Simulation summary

r2SCAN predicts that a periodically ordered alloy containing 1 Co_Ru per 16 Ru lattice sites in ruthenium (No. 194) (electrically neutral P-6m2 cell of Ru15Co, tensile test along [0001], fully relaxed apart from the imposed strain) has an energy relative to the unstrained structure at 10% tensile strain of 181.7 meV/atom and an energy relative to the unstrained structure at 12.5% tensile strain of 251.2 meV/atom.
HSE06//r2SCAN+rVV10 gives clean Si0.5Ge0.5(100)-p(2×2) with asymmetric dimers after uptake of 8.2 H/nm² (A = 1.23 nm² per surface cell) (remark: a rebuilt layer, which a real surface needn't reach; one random arrangement of the alloy; r2SCAN+rVV10 missed its lab check on level shifts) a valence band edge of the top half of the slab, referenced to the vacuum level of -5.27 eV and a conduction band edge of the slab's upper half on the absolute (vacuum) scale of -3.37 eV.
RPBE gives a single C adatom on bare RuO2(110) (remark: not checked against measurements; a lower site may have been missed; the adatom is metastable, as it's lower once it enters or rearranges the surface; the slab's magnetism may be an artefact) an E_ads (vs. isolated atom, negative = bound) of -5.552 eV.
rev-vdW-DF2 gives the band of the umbrella of CH3 bonded to Si (3 modes per cell) at the reacting site after the step SiMe3(NMe2) → SiMe3* + NMe2* on bare InP(110) (1.5 nm² cell) (remark: the product may have lower forms) a harmonic vibrational frequency (intensity-weighted average) of 1211 cm⁻¹.
r2SCAN+rVV10//rev-vdW-DF2 gives CHCCH adsorbed on Ir(100) (remark: the same calculation in rev-vdW-DF2 missed its lab check) a formation energy ΔEf with respect to gaseous CH4 and H2 of 2.81 eV.
BEEF-vdW on rev-vdW-DF2 geometries gives an ordered monolayer of the amine C8H19N (R-NH2 → RNH2*, R = octyl) on bare WC(0001), ending in W (5.47 molecules per nm², 2 per cell) (remark: not checked against measurements) a reaction energy per molecule relative to the uncoated surface and gas-phase molecules (negative = favorable) of -1.01 eV and a work function of the bare surface of 5.09 eV.
ωB97M-V/SMD//B3LYP-D4 predicts that hydrolytic cleavage of the silicon–oxygen bond of the SiO2 model compound Si(OSiH3)(OH)2-OSiH3 by H3O⁺ in aqueous acid (6 additional explicit water molecules, 1 M etchant, associative mechanism) (remark: this method missed its lab check; in ωB97M-V/SMD it lies below a neighboring minimum, so is no barrier from that side; probably too high, as the hydronium must stay beside the bond) has a first transition-state free energy referenced to the reactants at infinite separation (silicon–oxygen bond formation, 25 °C) of 68.3 kJ/mol and a Gibbs energy of the third activated complex (breaking of the Si-O bond and transfer of H) minus that of the separated reactants at 25 °C of 75.8 kJ/mol.
RPBE//rev-vdW-DF2 predicts that the reaction Co(acac)2* → Co(CH3C(O)CHC(CH2)O)(acac)* + H* on Co/Si-terminated CoSi(100) precovered with 14.1 Si per nm² (1.56 nm² cell, acac: acetylacetonate) (remark: the surface itself rearranges) has an ETS relative to the gas-phase reactant of 1.55 eV and a change in transition-state energy from the clean surface, with both energies relative to the gas of 0.91 eV.
r2SCAN predicts that O vacancy with added S near the amorphous HfO2/amorphous SiO2 interface (0.3 Å deep in a-HfO2, measured from interface 1) (remark: one site in one model; a metastable level in HSE06; the glass itself may hold the carrier; includes a wider rearrangement of the stack; an unsure charge correction; the same calculation in HSE06 missed its lab check) has a thermodynamic charge-state transition energy (+3/+2) measured from the valence band top of amorphous HfO2 of 0.56 eV.
LAK with a full core hole on r2SCAN geometries predicts that an O atom (neighbours Ga at 1.81 Å (which has 4 O), Zn at 1.92 Å (4 O), Ga at 1.95 Å (5 O)) in a-Ga-Zn-O (cation ratio Ga:Zn = 1:1) (quenched sample no. 4, free of defects, convolved with a 1 eV broadening function, energies calibrated on the observed peak of ZnO) (remark: not checked against measurements; a learned potential made the glass) has an absolute height of the 1st of 5 peaks in the oxygen K-edge absorption spectrum of 0.96 Mb, an O K-edge XANES peak height (absolute cross section, 2nd of 5 peaks) of 0.90 Mb, a peak absorption cross section σ_peak at the oxygen K edge (3rd peak out of 5) of 0.80 Mb, an absolute height of the 4th of 5 oxygen K-edge XAS peaks of 0.39 Mb and an absolute height of the 5th of 5 oxygen K-edge XAS peaks of 0.40 Mb.
r2SCAN+rVV10 predicts that the reaction Al-N-H* + TiCl4 → Al-N-TiCl3* + HCl (next cycle's ligand exchange; following N-H* + AlMe3 → N-AlMe2* + CH4 and then N-AlMe2* + NH3 → N-AlMe(NH2)* + CH4 and then N-AlMe(NH2)* + NH3 → N-Al(NH2)2* + CH4; the grafted Al is bonded to one N and two NH2 of the surface) on β-Si3N4(0001) with respective NH2 and NH surface densities of 6.0 and 6.0 nm⁻² (lateral cell size 1.50 nm²) has a calculated thin-slab band gap including surface states before the reaction of 3.64 eV and a calculated thin-slab band gap including surface states after the reaction and removal of any gaseous product of 2.39 eV.
TASK on r2SCAN geometries gives GaAlAs2:Zn (P-4m2, 12.5% of Ga sites, [Zn] = 1.4×10²¹ cm⁻³) (long-range-ordered alloy, regularly spaced neutral dopants, constrained to the pristine r2SCAN cell, no SO coupling) (remark: not checked against measurements) a band velocity at the Fermi surface normalized to the undoped band's (corrected for the dopant array's band folding) of 0.98, a Fermi-surface spectral weight of the unfolded band of 84 %, a fraction of the band's weight on zinc at the Fermi surface of 5.2 % and a Fermi-surface band character from the original atom on the dopant site, before substitution of 1.8 %.
HISS + one-dimensional multiphonon theory with HSE06 coupling gives Ti on Al's site next to interstitial H in wurtzite AlN (P63mc) (net spin 0 μB at charge 0 and 1 μB at charge -1) (remark: from an extrapolated curve; such values missed their lab check badly, and real capture can be far faster) a direct non-radiative multiphonon capture cross-section for electrons at 300 K, defect initially in charge state 0 of 1.2e-20 cm².
harmonic transition-state theory on optB88-vdW//rev-vdW-DF2 gives the reaction N2H4* → NH2NH* + H* on Mo(321) precovered with 10.8 F per nm² (1.11 nm² cell) (remark: the same calculation in rev-vdW-DF2 missed its lab check on clean surfaces' barriers; any barrier to entering the layer is left out) a log10 of the reactive sticking coefficient at 300 °C, neglecting site blocking by the layer of -0.4.
r2SCAN-D4//ωB97X-D3(BJ) gives the CF3⁺ + NbCl4 + 2e⁻ fragmentation channel of gas-phase Nb(CF3)Cl4 under electron impact (remark: not checked against measurements) a thermodynamic threshold energy at 0 K of 10.65 eV.
r2SCAN on HSE06 geometries gives the F_C–Al_Si center in 4H-silicon carbide (4H polytype, charge +1, spin 1/2, on the hexagonal site of Si and the quasi-cubic site of C, about Cs symmetry, nucleus: Si with 4 C at 1.88 to 1.92 Å, 2.91 Å from the atom with the most spin, mean of 2 alike) (remark: this charge is never the stable one) a Voronoi spin population of the atom of 0.010 electrons.